Simulation summary

Within optB88-vdW//r²SCAN+rVV10, the reaction [C6H5N]H* + Mo(NMe2)4 → [C6H5N]Mo(NMe2)3* + HNMe2 (Mo(NMe2)4 = tetrakis(dimethylamido)molybdenum) at a full inhibitor layer of aniline (bound by aniline → C6H6N* + ½ H2; 2.7 per nm²), less one molecule per cell, on bare tungsten(110) (1.48 nm² cell) (remark: not checked against measurements; its electronic state is in doubt) is found to have a reaction barrier from the adsorbed state of 1.08 eV. The reaction SiMe2Cl2 → SiMe2Cl* + Cl* (with one of the surface's OH pulled off it and onto the Si in the product's settled form, so that the unit has no bond to the surface; SiMe2Cl2 = dichlorodimethylsilane) on amorphous Al2O3 with 7.2 OH/nm² (1.11 nm² cell, gas at 10 Pa) was studied in transition-state theory on r²SCAN+rVV10 (remark: this method missed its lab check on sticking probabilities; a lower path may exist; one patch of a glass that a learned potential made; the slab has a lower form; with estimated vibrations), where its log10 of the pre-exponential factor for the reaction from the adsorbed state in s⁻¹ at 250 °C equals 13.0 and its common logarithm of the forward reaction rate coefficient (per second, from the adsorbed state) at 250 °C equals 1.2. Within rev-vdW-DF2//r²SCAN+rVV10, the reaction [C8H17O3P]H* + RuO4 → [C8H17O3P]ORuO2(OH)* at a full inhibitor layer of octylphosphonic acid (bound by OctPO3H2 → PC8H18O3* + ½ H2; 5.4 per nm²) on bare copper(111) (1.48 nm² cell) (remark: not checked against measurements) is found to have a transition-state level, with the zero of energy at the separated reactants of 0.73 eV, a reaction barrier from the adsorbed state of 1.05 eV and an adsorbed-product state energy with respect to the isolated reactants of -0.91 eV. The reaction [C4H9S]* + Ru(acac)2(CO)2 → [C4H9S]Ru(acac)2(CO)* + CO (Ru(acac)2(CO)2 = bis(acetylacetonato)dicarbonylruthenium) at a full inhibitor layer of butanethiol (bound by BuSH → C4H9S* + ½ H2; 5.7 per nm²) on bare ruthenium(0001) (1.57 nm² cell, gas at 10 Pa) was studied in transition-state theory on r²SCAN+rVV10 (remark: not checked against measurements; from a constrained structure, not a true saddle; the final products' energy is unknown; with estimated vibrations), where its base-10 logarithm of the per-site net rate in s⁻¹ at 150 °C, assuming no competing reactions equals -88.4, its base-10 logarithm of the per-site net rate in s⁻¹ at 250 °C, assuming no competing reactions equals -72.2 and its base-10 logarithm of the per-site net rate in s⁻¹ at 350 °C, assuming no competing reactions equals -61.1. The reaction O-H* + MoCl5 → O-MoCl4* + HCl (with that O pulled off the surface) on hydroxylated monoclinic HfO2(-111) surface with 2.3 terminal and 2.3 bridging OH groups per nm² (1.31 nm² cell, gas at 10 Pa) was studied in transition-state theory on rev-vdW-DF2//r²SCAN+rVV10 (remark: this method missed its lab check on sticking probabilities; a lower path may exist; other bonds change too; with estimated vibrations), where its log10 of the reverse rate constant in s⁻¹ at 250 °C equals -0.1 and its log10 of the reaction probability per impingement at T = 250 °C equals 0.0. Tricarbonyl(trimethylenemethane)ruthenium adsorbed on a full inhibitor layer of (dimethylamino)trimethylsilane (bound by SiMe3(NMe2) → SiC3H9* + C2H6N*; 0.7 per nm²) on dried amorphous SiO2 with 1.4 × 10¹⁴ free OH/cm² and strained, exposed surface Si (1.45 nm² cell) was studied in rev-vdW-DF2//r²SCAN+rVV10 (remark: not checked against measurements; one patch of a glass that a learned potential made; the slab has a lower form), where its molecular ΔE_ads (negative for binding) equals -0.59 eV. The reaction HfCp(OMe)3 → C8H13HfO3* + H* (by C-H scission, with the H going to the surface's N; HfCp(OMe)3 = (cyclopentadienyl)trimethoxohafnium) on bare cubic TaN(100), distorted (1.54 nm² cell) was studied in r²SCAN+rVV10 (remark: this method missed its lab check on barriers; a structure isn't fully relaxed; the ideal slab's distortion is peculiar to this cell), where its transition-state level, with the zero of energy at the separated reactants equals -3.29 eV. Within transition-state theory on HSE06-D3(BJ)//r²SCAN+rVV10, the reaction [C6H5O]* + MoCl5 → Cl* + [C6H5O]MoCl4 at a full inhibitor layer of phenol (bound by phenol → C6H5O* + H*; 1.7 per nm²), less one molecule per cell, on amorphous Si3N4 film surface with NH2 and NH site densities of 4.3 and 4.3 nm⁻², respectively (1.16 nm² cell, gas at 10 Pa) (remark: not checked against measurements; from a constrained structure, not a true saddle; its edge-sharing tetrahedra may be unusually reactive; its electronic state is in doubt; one patch of a glass that a learned potential made; the slab has a lower form; with estimated vibrations) is found to have a common logarithm of the forward reaction rate coefficient (per second, from the adsorbed state) at 400 °C of -6.7. The reaction [C4H4N]* + Mo(CO)6 → [C4H4N]Mo(CO)5* + CO at a full inhibitor layer of pyrrole (bound by pyrrole → C4H4N* + ½ H2; 3.9 per nm²) on clean (100) surface of TiN (1.78 nm² cell, gas at 10 Pa) was studied in transition-state theory on r²SCAN+rVV10 (remark: not checked against measurements; an unconfirmed saddle; other bonds change too; with estimated vibrations), where its log10 of the reverse rate constant in s⁻¹ at 250 °C equals 8.8. The reaction C11H19O2* + H2 → Hthd + H* at a full inhibitor layer of 2,2,6,6-tetramethyl-3,5-heptanedione (enol) (bound by Hthd → C11H19O2* + ½ H2; 1.3 per nm²) on bare molybdenum(110) (1.54 nm² cell, gas at 10 Pa) was studied in transition-state theory on rev-vdW-DF2//r²SCAN+rVV10 (remark: r2SCAN+rVV10 missed its lab check on layers' densities and losses; a bond of the adsorbed molecule is much longer than in the gas; a higher saddle may lie on the way), where its base-10 logarithm of the per-site net rate in s⁻¹ at 150 °C, assuming no competing reactions equals -24.5, its base-10 logarithm of the per-site net rate in s⁻¹ at 250 °C, assuming no competing reactions equals -18.0, its base-10 logarithm of the per-site net rate in s⁻¹ at 350 °C, assuming no competing reactions equals -13.6 and its base-10 logarithm of the per-site net rate in s⁻¹ at 450 °C, assuming no competing reactions equals -10.5. Within r²SCAN+rVV10, the reaction Ru(tmm)(CO)3 → C7H5O3Ru* + H* (by C-H scission; Ru(tmm)(CO)3 = tricarbonyl(trimethylenemethane)ruthenium) on bare WC(0001), W termination (0.88 nm² cell) is found to have a dTS(C–H) of the bond cleaved in the reaction of 1.64 Å, a lower bound on the imaginary frequency along the reaction coordinate at the transition state of 1027 cm⁻¹ and a ΔE_ZPE of the transition state with respect to the isolated reactants of -0.34 eV. Within r²SCAN+rVV10, H2 adsorbed on amorphous MoO3 with 4.1 OH per nm² (a model of molybdenum's native oxide), carrying the product of O-H* + Mo(NMe2)4 → O-Mo(NMe2)3* + HNMe2 (1.46 nm² cell) (remark: includes a rearrangement of the surface; its electronic state is in doubt; one patch of a glass that a learned potential made; the precursor's own reaction is doubtful) is found to have an adsorption-induced change in cell dipole moment, positive with the positive end outward of 0.24 e Å, an adsorption-energy ZPE correction of 0.14 eV and a ΔS_ads (harmonic, 250 °C, 1 bar) of -121 J/(mol K).